Task: estimate the PBEsol result for wurtzite CdSe (P63mc).
Answer: K_0 55 GPa
Experimentally, it has a bulk modulus of 55 GPa.

Q: What does PET-OMat-S (machine-learned potential) give for Ni3IrRu4 (Fmm2, no. 42)?
A: The K_0 is 257 GPa.

Q: What does r2SCAN give for B2 CoAl?
A: The K_0 is 200 GPa.
Experiment gives CoAl (Pm-3m) a bulk modulus of 162 GPa (CsCl type).

Task: estimate the SevenNet-0 (machine-learned potential) result for NbHf3O8 (Amm2, no. 38).
Answer: K_0 164 GPa

Q: What does PET-OMat-S (machine-learned potential) give for La2CoFeO6 (Fm-3m)?
A: The K_0 is 173 GPa.

Q: What does MACE-MPA-0 (machine-learned potential) give for ordered Mg0.5Zn0.5ZrO3 (R3, no. 146)?
A: The K_0 is 139 GPa.

Task: estimate the SevenNet-l3i5 (machine-learned potential) result for AgCoP4 (P2_1/c, no. 14).
Answer: K_0 128 GPa

Q: What does GFN1-xTB (tight binding) give for Ti4C3N (Pm-3m)?
A: The K_0 is 265 GPa.

Q: What does MACE-MPA-0 (machine-learned potential) give for SnMnS3 (R3, no. 146)?
A: The K_0 is 46 GPa.

Task: estimate the PET-OMAD-S (machine-learned potential) result for Nb2Ti3CN4 (R3m, no. 160).
Answer: K_0 272 GPa

Task: estimate the PBEsol result for hcp titanium.
Answer: K_0 119 GPa
In the lab, it shows a bulk modulus of 105.1 GPa (300 K).

Q: What does PET-OMat-S (machine-learned potential) give for AlCdCuSc (F-43m, no. 216)?
A: The K_0 is 80 GPa.

Q: What does SevenNet-l3i5 (machine-learned potential) give for ordered Sn0.25Si0.75O2 (Imm2, no. 44)?
A: The K_0 is 239 GPa.

Q: What does MACE-MPA-0 (machine-learned potential) give for Al2PSb (P-4m2)?
A: The K_0 is 72 GPa.

Q: What does SevenNet-l3i5 (machine-learned potential) give for NbTa2K3O9 (P-3m1, no. 164)?
A: The K_0 is 181 GPa.

Task: estimate the PBEsol result for Ca2SbF (P4/mmm).
Answer: K_0 49 GPa

Q: What does CHGNet 0.3.0 (machine-learned potential) give for WSiO4 (P-42_1m, no. 113)?
A: The K_0 is 224 GPa.

Task: estimate the PET-OMat-S (machine-learned potential) result for Co2Ag3Cu (P2/m).
Answer: K_0 111 GPa

Task: estimate the AM05 result for strontium metaplumbate (Pm-3m, no. 221).
Answer: K_0 118 GPa

Q: What does PBEsol give for TiBiO3 (Pm-3m, no. 221)?
A: The K_0 is 194 GPa.

Task: estimate the PBEsol result for elemental iron (Fm-3m, no. 225) (remark: doubtful).
Answer: K_0 316 GPa
Experimentally, Fe (Im-3m) has a bulk modulus of 168.3 GPa (300 K).

Q: What does SevenNet-l3i5 (machine-learned potential) give for Nb2SrC2 (P2/m, no. 10)?
A: The K_0 is 99 GPa.

Task: estimate the PBEsol result for Cd3S2Se (Imm2, no. 44).
Answer: K_0 58 GPa

Task: estimate the PET-OMAD-S (machine-learned potential) result for ordered TaSi0.5Ge0.5 (Immm, no. 71).
Answer: K_0 177 GPa